Calculated properties

With HSE06, we obtain for CaLa3Co2O8 [Cm] an electronic contribution to the dielectric constant of 5.54, an index of refraction (n) of 2.35, a birefringence magnitude of 0.312, an optical reflectivity at photon energies below E_g of 0.163 and an electronic contribution to the polarizability of 26.6 Å³ per formula unit.
With r²SCAN, we obtain for wurtzite gallium monoarsenide a 1D u_rms(Ga) at 0 K of 0.043 Å and a 1D u_rms(As) at 0 K of 0.040 Å.
With r2SCAN+U, we obtain for cubic ZnCoCr4O8 [F-43m, #216] (at 300 kelvin) a 3rd-order/2nd-order force ratio in percent for thermal displacements with classical statistics of 15, a Γ_4ph as a percentage of Γ_total for heat-carrying phonons of 5 and a wave-like tunneling share of κ_L in percent of 1.
Calculations on Ba4PtO6 [R-3c] (at 300 K) with r²SCAN yield a heat-carrier mean free path (median) of 21 nm, a median v_g of heat-carrying phonons of 2.0 km s⁻¹ and a thermal-conductivity-weighted median phonon lifetime of 9.5 ps.
Calculations on hexagonal Er3BeCrS7 [P63, #173] with r²SCAN yield a 1D u_rms(Er) at 0 K of 0.035 Å, a 1D u_rms(Be) at 0 K of 0.067 Å, a 1D u_rms(Cr) at 0 K of 0.041 Å and a 1D u_rms(S) at 0 K of 0.049 Å.
With r2SCAN+U, we obtain for tetragonal CoGaCrO4 [P4122, #91] (at 300 kelvin) a lattice thermal conductivity along the a axis of 25 W/(m·K), a κ_L along b of 25 W/(m·K) and a κ_L,c of 27 W/(m·K).
With r²SCAN, we obtain for monoclinic BiGa2Al(BO3)4 [C2, #5] a n for E ∥ (θ = 43° from z, φ = 0° from x) of 1.840, a n for E ∥ (θ = 47° from z, φ = 180° from x) of 1.932 and a refractive index for light polarized along the b axis of 1.938.
Experiment gives ZrB2 (P6/mmm) a resistivity of 9.2 μΩ cm (hexagonal). With r²SCAN, we obtain for AlB2-type zirconium boride an electron-phonon resistivity at 300 K of 5 μΩ-cm.